Be3Rh2I12 [P622], Li on Be's site / r2SCAN+rVV10, against HSE06's band edges / energy of the defect's acceptor level (E_VBM = 0) 1.12 eV / deepest defect level measured from the nearest band edge 1.08 eV
Li3Cu3Zn2Al6SeS13 [P1], P on S's site / r2SCAN, against HSE06's band edges / energy of the defect's acceptor level (E_VBM = 0) 0.39 eV / deepest defect level measured from the nearest band edge 0.39 eV
HfSn2O4 [P42/mbc], N on O's site / r2SCAN, against HSE06's band edges / energy of the defect's acceptor level (E_VBM = 0) 0.80 eV / depth of the deepest energy level introduced by nitrogen 0.80 eV
GaCdMgLiO4 [Pc, No. 7], Li vacancy / r2SCAN, against HSE06's band edges / energy of the defect's acceptor level (E_VBM = 0) 1.61 eV / deepest defect level measured from the nearest band edge 1.61 eV
chalcopyrite magnesium silicon arsenide [I-42d, No. 122], Mg-site Li / a hydrogen-like model (on r2SCAN's band mass) (remark: a hydrogen-like estimate) / energy of the defect's acceptor level (E_VBM = 0) 0.04 eV / deepest defect level measured from the nearest band edge 0.04 eV
CuBe2InSe4 [I-4], Li on Be's site / a hydrogen-like model (on r2SCAN's band mass) (remark: a hydrogen-like estimate) / energy of the defect's acceptor level (E_VBM = 0) 0.09 eV / deepest defect level measured from the nearest band edge 0.09 eV
orthorhombic PdSe2 [Pbca], interstitial H / a hydrogen-like model (on r2SCAN+rVV10's band mass) (remark: a hydrogen-like estimate) / energy of the defect's acceptor level (E_VBM = 0) 0.04 eV / deepest defect level measured from the nearest band edge 0.04 eV
KCuBeTiSe3S [Ama2], P on S's site / r2SCAN, against HSE06's band edges / energy of the defect's acceptor level (E_VBM = 0) 0.63 eV / deepest defect level measured from the nearest band edge 0.63 eV / peak position of the acceptor luminescence band 1.50 eV / classical capture barrier 2.01 eV
SnCa3O [P63/mmc, No. 194], H at an interstitial site / a hydrogen-like model (on r2SCAN's band mass) (remark: a hydrogen-like estimate) / energy of the defect's acceptor level (E_VBM = 0) 0.01 eV / deepest defect level measured from the nearest band edge 0.01 eV
B2SeS [R3m, No. 160], B-site Cd / r2SCAN+rVV10, against HSE06's band edges (remark: relaxed again to a c axis 13% shorter than its try's) / energy of the defect's acceptor level (E_VBM = 0) 0.98 eV / deepest defect level measured from the nearest band edge 0.98 eV
AlCd2NaO4 [Pmn21, No. 31], Cd-site Li / r2SCAN, against HSE06's band edges / energy of the defect's acceptor level (E_VBM = 0) 1.22 eV / deepest defect level measured from the nearest band edge 1.22 eV
RuTiO3 [R-3, No. 148], O-site N / r2SCAN+rVV10, against HSE06's band edges / energy of the defect's acceptor level (E_VBM = 0) 0.95 eV / deepest defect level measured from the nearest band edge 0.67 eV / peak position of the acceptor luminescence band 0.78 eV / classical capture barrier 0.87 eV
FeSi15H14 [P1, No. 1], Fe-site Mn / r2SCAN+rVV10, against HSE06's band edges (remark: relaxed again to a c axis 6% shorter than its try's) / energy of the defect's acceptor level (E_VBM = 0) 0.55 eV / deepest defect level measured from the nearest band edge 0.55 eV / peak position of the acceptor luminescence band 0.66 eV / classical capture barrier 0.19 eV
Lu2TeSIBr [P21/m, No. 11], S-site P / r2SCAN+rVV10, against HSE06's band edges (remark: relaxed again to a c axis 11% shorter than its try's) / energy of the defect's acceptor level (E_VBM = 0) 0.35 eV / deepest defect level measured from the nearest band edge 0.35 eV
Zn2SnS4 [I-4], Cu on Zn's site / r2SCAN, against HSE06's band edges / energy of the defect's acceptor level (E_VBM = 0) 1.31 eV / deepest defect level measured from the nearest band edge 1.27 eV / peak emission energy E_em of the defect 1.04 eV / classical capture barrier 1.20 eV
Be4Te3Se [I-42m], Sb on Te's site / r2SCAN, against HSE06's band edges / energy of the defect's acceptor level (E_VBM = 0) 0.85 eV / deepest defect level measured from the nearest band edge 0.85 eV / peak position of the acceptor luminescence band 1.63 eV / classical capture barrier 2.33 eV
zircon-type hafnium orthosilicate, F at an interstitial site / r2SCAN, against HSE06's band edges / energy of the defect's acceptor level (E_VBM = 0) 2.35 eV / deepest defect level measured from the nearest band edge 2.35 eV
BeRbCsSiTe4 [C2, No. 5], Si-site Al / r2SCAN+rVV10, against HSE06's band edges / energy of the defect's acceptor level (E_VBM = 0) 0.60 eV / deepest defect level measured from the nearest band edge 0.60 eV
sulvanite-type copper niobium sulfide, Nb-site Zr / r2SCAN, against HSE06's band edges / energy of the defect's acceptor level (E_VBM = 0) 0.23 eV / deepest defect level measured from the nearest band edge 0.23 eV / peak position of the acceptor luminescence band 2.38 eV / classical capture barrier 69.04 eV
Al3SbBr6 [P63, No. 173], Al-site Be / r2SCAN+rVV10, against HSE06's band edges / energy of the defect's acceptor level (E_VBM = 0) 1.85 eV / deepest defect level measured from the nearest band edge 1.26 eV / peak position of the acceptor luminescence band 0.17 eV / classical capture barrier 0.01 eV
HfOSe [P213, No. 198], O-site N / r2SCAN, against HSE06's band edges / energy of the defect's acceptor level (E_VBM = 0) 0.56 eV / deepest defect level measured from the nearest band edge 0.56 eV / peak position of the acceptor luminescence band 2.43 eV / classical capture barrier 3.55 eV
ZrSi2N4 [P-3m1, No. 164], N-site C / r2SCAN+rVV10, against HSE06's band edges / energy of the defect's acceptor level (E_VBM = 0) 1.82 eV / deepest defect level measured from the nearest band edge 0.13 eV
AlZnON [P41, No. 76], Al-site Be / r2SCAN, against HSE06's band edges / energy of the defect's acceptor level (E_VBM = 0) 1.10 eV / deepest defect level measured from the nearest band edge 1.10 eV
IrScY2O6 [P21/c, No. 14], Y-site Ca / r2SCAN, against HSE06's band edges / energy of the defect's acceptor level (E_VBM = 0) 0.68 eV / deepest defect level measured from the nearest band edge 0.68 eV / peak position of the acceptor luminescence band 2.35 eV / classical capture barrier 2.10 eV